First-principles data

crystal, symmetry, system, theory, remark, result
CsAgBr2I, I4/mmm, -, DFT (r2SCAN), -, reflectance at 589 nm 19.69 %; refractive index at 589 nm 0.706; extinction coefficient at 589 nm 0.779; refractive index at 193 nm 2.149; extinction coefficient at 193 nm 0.567
Pt4NiCu5, P4/mmm, "+2% biaxial strain in the (001) plane, other dimensions held", DFT (r2SCAN), -, reflectance at 589 nm 62.71 %; refractive index at 589 nm 2.183; extinction coefficient at 589 nm 3.645; refractive index at 193 nm 1.348; extinction coefficient at 193 nm 1.597
InB4P3Sb2, R3m, -, r2SCAN+rVV10, -, reflectance at 589 nm 32.83 %; refractive index at 589 nm 3.676; extinction coefficient at 589 nm 0.153; refractive index at 193 nm 1.844; extinction coefficient at 193 nm 2.947
Fe4AlSi3, P4/mmm, -2.4% biaxial strain in the (100) plane, DFT (r2SCAN), -, reflectance at 589 nm 44.96 %; refractive index at 589 nm 3.906; extinction coefficient at 589 nm 2.077; refractive index at 193 nm 3.343; extinction coefficient at 193 nm 1.644
TaTi3Bi2P2, P3m1, -, DFT (r2SCAN), -, reflectance at 589 nm 47.96 %; refractive index at 589 nm 3.148; extinction coefficient at 589 nm 2.644; refractive index at 193 nm 1.702; extinction coefficient at 193 nm 2.380
TaAg, Pm-3m, on the lattice of TaRu, DFT (r2SCAN), -, reflectance at 589 nm 57.04 %; refractive index at 589 nm 2.490; extinction coefficient at 589 nm 3.317; refractive index at 193 nm 2.655; extinction coefficient at 193 nm 2.104
Mg4HgTe5, R-3m, -, DFT (PBEsol), -, reflectance at 589 nm 38.27 %; refractive index at 589 nm 3.921; extinction coefficient at 589 nm 1.091; refractive index at 193 nm 1.189; extinction coefficient at 193 nm 2.511
CoIn4Cu5, P3m1, on the lattice of CoAg4Cu5, DFT (r2SCAN), -, reflectance at 589 nm 79.83 %; refractive index at 589 nm 1.720; extinction coefficient at 589 nm 5.168; refractive index at 193 nm 0.751; extinction coefficient at 193 nm 2.104
TaCo2Al5, I4/mmm, at 6 GPa, DFT (r2SCAN), -, reflectance at 589 nm 54.05 %; refractive index at 589 nm 3.842; extinction coefficient at 589 nm 3.162; refractive index at 193 nm 1.843; extinction coefficient at 193 nm 2.689
MgHg3Se2Te2, Cmmm, -, BEEF-vdW, -, reflectance at 589 nm 55.43 %; refractive index at 589 nm 3.651; extinction coefficient at 589 nm 3.337; refractive index at 193 nm 1.255; extinction coefficient at 193 nm 1.552
TiPdGe, Pnma, -1.5% biaxial strain in the (100) plane, DFT (r2SCAN), -, reflectance at 589 nm 54.92 %; refractive index at 589 nm 3.301; extinction coefficient at 589 nm 3.285; refractive index at 193 nm 1.651; extinction coefficient at 193 nm 1.938
ordered TiCo2In0.5Al0.5, P4/mmm, -, DFT (r2SCAN), doubtful, reflectance at 589 nm 54.78 %; refractive index at 193 nm 1.723; extinction coefficient at 193 nm 1.988